r²SCAN predicts that SrSe$_{2}$ (C2/c) has a calculated band gap of 0.84 eV. GGA-PBEsol gives ordered Rb$_{0.5}$Cs$_{0.5}$YSe$_{2}$ (P$\bar{6}$m2) an electron effective mass of 0.49 electron masses. r2SCAN+D3(BJ) gives SbClBr2 (P1) (remark: without LO-TO splitting) a highest zone-center phonon of 312 cm⁻¹. rVV10 predicts that CoSbS$_{4}$ (C2/m) has a volume of 20.2 Å³ per atom. revPBE0 gives SnGeHfO6 (P312) (remark: without LO-TO splitting) a highest zone-center phonon of 729 cm⁻¹. PBEsol+D3 gives SrCa2Ga4 (Immm) a density of states within about 0.2 eV of the Fermi level of 0.634 states/eV per atom. PBEsol0 gives Cd$_{3}$Zn$_{3}$SeOTe$_{4}$ (Cm) (remark: doubtful: the k-mesh, or the interpolation on it, may be too coarse) a calculated band gap of 0.43 eV. r²SCAN predicts that Co$_{2}$NiIn$_{3}$ (C2/m) has a formation energy of 0.28 eV per atom. GGA-PBEsol gives ZnGa3Al4 (Imm2) a calculated band gap of 0.00 eV. HSE predicts that CrB-type YGe (-3.6% uniaxial strain along [100], other dimensions held) has a lowest optical phonon at the zone centre (negative if imaginary) of 116.0 cm⁻¹. HISS+SOC gives BaTaNbF6 (P312) an electron effective mass of 0.16 electron masses. r²SCAN predicts that HfIn$_{2}$Tl (I$\bar{4}$m2) has a formation energy of -0.01 eV per atom.